r2SCAN meta-GGA gives the random-alloy phase of Cu3Sb0.75As0.25S4 (I-42m) (remark: The semilocal gap was 0.08 eV narrower at other k-points than at the end members' valleys, so the gap is too wide by about that) an atomic volume of 19.1 Å³ per atom.
r²SCAN with HSE06 band edges predicts that Sr on Ga's site in wurtzite GaN (P63mc) (remark: further charges may be stable) has a PL band width W(300 K) for electron capture by the 0 state of 0.45 eV.